compound, space group, case, theory, remark, result
reaction Ru(C6H6)(chd)* → Ru(cyclo[CH2CHCHCHCHCH])(C6H6)* + H* on Ru(0001) precovered with 7.5 H per nm², -, "1.59 nm² cell, chd: 1,3-cyclohexadiene", r2SCAN+rVV10//rev-vdW-DF2, the same calculation in rev-vdW-DF2 missed its lab check on clean surfaces' barriers; any barrier to entering the layer is left out, TS energy vs. gas-phase reactant -0.63 eV
LuIrSn, P-62m, r2SCAN structure, LAK + Boltzmann transport with a constant mean free path, the same calculation in r2SCAN missed its lab check; so anisotropic that a polycrystal's value can lie far from the mean, apparent carrier concentration from the magnitude of the mean Hall coefficient at 295 K 1.52 ×10²² cm⁻³; 295 K Hall mobility per nm of MFP 2.46 cm²/(V s)
non-crystalline In-Zn oxide of metal composition In:Zn = 1:1, -, "O atom (bonded to 3 In and 1 Zn at 2.05 to 2.17 Å), melt-quench model no. 3, without defects", DFT (r2SCAN), such values missed their lab check; a learned potential made the glass, nuclear quadrupole coupling constant C_Q of ¹⁷O 2.46 MHz; EFG asymmetry parameter η 0.62
bare α-Al2O3(0001), -, "etch step *AlF + HF(g) → *AlF-F + H (on 1 O) (HF splitting its H-F bond; once the site has reacted with 1 HF), 1.37 nm² cell", r2SCAN+rVV10, -, "aluminum-fluorine distance in the transition-state geometry, for the bond that forms 1.94 Å; interatomic F-H distance in the activated complex (bond cleaved by the reaction) 1.26 Å; lower bound on the barrier's imaginary frequency along the reaction coordinate at the transition state 91 1/cm"
MoOBr2 adsorbed on Si-terminated hexagonal MoSi2(10-11), -, -, rev-vdW-DF2, -, Mo-O bond length of the adsorbed species 2.02 Å
gas-phase reaction ZnCl2(NMe3) → ZnCl2 + NMe3, -, -, a collision-limit estimate on r2SCAN-D4//PBE0-D3(BJ), not checked against measurements, log10 of the upper-bound first-order rate constant (s⁻¹) in the high-pressure limit at 200 °C 5.6; log10 of the upper-bound first-order rate constant (s⁻¹) in the high-pressure limit at 300 °C 7.5; log10 of the upper-bound first-order rate constant (s⁻¹) in the high-pressure limit at 400 °C 8.9
Co(TMEDA)Cl2* conversion to Co(TMEDA)Cl* by reaction with Al(CH3)2* (by-product Al(CH3)2Cl*) on the Al/Co-terminated CoAl(110) slab, -, tmeda: tetramethylethylenediamine, RPBE//rev-vdW-DF2, this method puts whole depositions too far uphill; may include the slab's own magnetism, "energy change of the surface reaction, each species adsorbed on its own -0.66 eV"
diamond cubic Si, Fd-3m, "interstitial Zn, charge 0, atom: Zn with 10 Si at 2.45 to 2.77 Å, part of the defect", PBEsol ΔSCF on r2SCAN geometries, "such values missed their lab check, which had only other elements; one k-point can split like atoms by about 0.3 eV", ΔEB(Zn 2p) relative to Zn_Si (q = -2) 1.58 eV
Al2Sc, "Fd-3m, no. 227", "Sc interstitial (Sc_i), (Sc-Sc)_Sc dumbbell interstitial, ~⟨1-10⟩ orientation", DFT (r2SCAN), -, defect relaxation volume (96-site supercell) 25.5 Å^3; m_Sc (interstitial) 0.27 μ_B
amorphous InGaZnO4 surface bearing 6.9 OH per square nanometre, -, "etch step *Ga + *OH + HCl(g) → *Ga-Cl + H2O(g) (HCl turning OH into H2O, with its Cl going to Ga), 1.16 nm^2 surface supercell", r2SCAN+rVV10, "one patch of a glass that a learned potential made; the surface is metastable, as it has a lower form", zero-point correction to the adsorption energy before reaction 0.05 eV; difference in zero-point vibrational energy between the separated products and the separated reactants 0.05 eV
tetragonal P42/nmc ZrO2 with Y substituting 6.25% of the cation sites and charge-compensating vacancies on 1.56% of the O sites, -, "in-plane lattice fixed to the polar phase's (001) plane at +1% biaxial strain, most stable orientation of this phase, one Zr30Y2O63 special quasirandom structure", HSE06 on r2SCAN+rVV10 geometries, the same calculation in r2SCAN+rVV10 missed its lab check, "energy difference from the polar Pca2_1 film, E − E_film(Pca2_1) 21.7 meV per formula unit"
"initially bare Mo(100), after adsorbing 10.1 N per nm²", -, 0.79 nm² cell, RPBE//r2SCAN+rVV10, "a rebuilt layer, which a real surface needn't reach; r2SCAN+rVV10 missed its lab check on level shifts; r2SCAN+rVV10's magnetism here may be an artefact", electron work function 3.46 eV; work function change upon surface modification -0.44 eV
TiAlN2, I41/amd, "Cu migration by the vacancy mechanism, an ordered alloy, on N's site, paired with a vacancy of N", optB86b-vdW on r2SCAN geometries, the same calculation in r2SCAN missed its lab check; diffusion in real samples may be far faster, activation energy for diffusion including the vacancy formation energy relative to N2 6.61 eV
free-standing (110) slab of tetragonal (P42/nmc) ZrO2 with 6 cation layers, -, "planes indexed using lattice constants 3.6, 3.6, 5.2 Å, after adsorption of 2 HCl on each face of the 26 Å² cell", LDA on r2SCAN+rVV10 geometries, not checked against measurements; it may have no barrier to the lower form; sensitive to the arrangement of H; only metastable, absolute vacuum-level difference between the two surfaces 0.01 eV
reaction GeHI(g) + e⁻ → GeH⁺(g) + I(g) + 2e⁻, -, -, PBE0-D3(BJ)//ωB97X-D3(BJ), not checked against measurements, 0 K thermochemical limit for the reaction 10.72 eV
Co (cobalt), "P6_3/mmc, no. 194", "W substituting for Co at the basal ⟨a⟩ edge dislocation, Burgers vector b = 1/3⟨11-20⟩, dislocation line ∥ ⟨1-100⟩, glide plane (0001), defect spacing along the line 8.7 Å", RPBE, -, W nearest-neighbour distance at the dislocation core 2.53 Å; q_Löwdin(W) at the dislocation core -0.11 e; local magnetic moment of W at the dislocation core (Hirshfeld partitioning) 0.61 μ_B; lowest-energy site to core center distance 5.4 Å; excess Voronoi cell volume at its preferred segregation site in the solute-free core 4.3 %
interstitial chlorine in amorphous indium gallium zinc oxide (In:Ga:Zn = 4:1:1), -, "site-averaged, EF at the CBM, relative to ½Cl2", DFT (r2SCAN), a learned potential made the glass; not checked against measurements, charged-state formation energy (q = -1) -0.51 eV
bare W(110), -, "reaction Hf(NMe2)4 → Hf(NMe2)3* + NMe2* (Hf(NMe2)4 = tetrakis(dimethylamido)hafnium) at a full inhibitor layer of methanesulfonic acid (bound by MeSO3H → CH3SO3* + ½ H2; 6.1 per nm²), less one molecule per cell,, 1.48 nm² cell", optB88-vdW//r2SCAN+rVV10, "not checked against measurements; a lower path may exist; from a constrained structure, not a true saddle; its electronic state is in doubt; the inhibitors move aside, over an unknown barrier", surface reaction barrier starting from the adsorbed state 3.52 eV
free-standing (111) slab of polar orthorhombic (Pca21) Hf0.5Zr0.5O2 with 8 cation layers, -, "Ps along c, interleaved Hf and Zr atomic layers, H⁺(ads) on the negative surface and OH⁻(ads) on the positive, 1 each per 45 Å² cell", r2SCAN+rVV10, not checked against measurements, "(d_1,2 − d_bulk)/d_bulk for cation planes numbered from the +P face 0.4 %; (d_2,3 − d_bulk)/d_bulk for cation planes numbered from the +P face -0.3 %; (d_3,4 − d_bulk)/d_bulk for cation planes numbered from the +P face -0.1 %; (d_4,5 − d_bulk)/d_bulk for cation planes numbered from the +P face -0.1 %; (d_5,6 − d_bulk)/d_bulk for cation planes numbered from the +P face -0.1 %; (d_6,7 − d_bulk)/d_bulk for cation planes numbered from the +P face 0.1 %"
β-silicon nitride, "P6_3/m, no. 176", "B-C pair (BSi–CSi), charge 0, C1 symmetry, local vibrational mode: the 5th highest of 5, in a phonon gap", DFT (r2SCAN), "its lab check passed, but had no case like this; may lie within the host's longitudinal optical band", harmonic wavenumber ν̃ 754 1/cm; harmonic vibrational frequency with the defect's ¹¹B replaced by ¹⁰B 764 1/cm
amorphous In-Zn oxide (In:Zn = 1:2), -, "In atom (with a share of the trapped electrons; neighbours O at 2.20, 2.21 and 2.23 Å; H at 2.44 Å; nearest metal In at 2.96 Å; 1.91 Å from the defect) at an O vacancy holding one H (charge -1; as H on metal; the missing O was bonded to 4 In; nearest metals In at 1.9 Å, In at 2.2 Å, In at 2.3 Å, In at 2.7 Å and Zn at 2.9 Å)", LAK ΔSCF on r2SCAN geometries, "not checked against measurements; a learned potential made the glass; it may ionize in a larger cell; metals trap two of the electrons, and in HSE06 such forms are almost never as stable as charge +1; without the cell's charged background, about 0.2 eV higher per unit of positive charge", XPS chemical shift ΔEb of the In 3d level relative to its mean in the defect-free film -0.35 eV
adsorbed HF on clean TiC(100), -, "coverage 0.82 per nm², reacted: split into F (on Ti) and H (on C), 1 F-H bond opened", r2SCAN+rVV10, this method missed its lab check; other products may be lower, reactive adsorption energy from the gas (negative if exothermic) -1.71 eV
diamond-cubic germanium, -, "Ni substitutional (NiGe), Δμi = 0 for all elements, relative to the elemental phases", rev-vdW-DF2 with HSE06 band edges, an unsure finite-size correction; not checked against measurements, defect formation enthalpy with the Fermi energy at midgap 0.66 eV; preferred defect charge q with the electron chemical potential at mid-gap -1 e
the Σ13 (320)[001] symmetric tilt grain boundary in CsCl-type IrAl, -, -, PBEsol+SOC + Landauer transport, the same calculation in r2SCAN missed its lab check on pure metals' clean boundaries; may not be converged, resistance–area product (RA) 7.48 fΩ m²; electron reflection coefficient R (mean) 69.7 %; area-normalized Landauer conductance 0.09322 ×10¹⁵ S/m²